Computed values

formula; space group; case; theory; result
Nb3ScBa4O12; #229; start: r²SCAN; G0W0 from r2SCAN; "G0W0 quasiparticle weight at the Fermi level (r2SCAN starting point) 0.61; Fermi-level band narrowing in r2SCAN-based single-shot GW 8 %; G0W0 occupied bandwidth (r2SCAN starting point) 0.51 eV"
Cd2Mg2BaTe5; #115; -; r²SCAN; mean atomic volume 35 Å^3/atom
Gd2Ba6Te3O18; #166; -; r²SCAN; formation energy -2.6 eV/atom
NbBO4; #88; -; r²SCAN; "G 138 GPa; modulus of elasticity 359 GPa"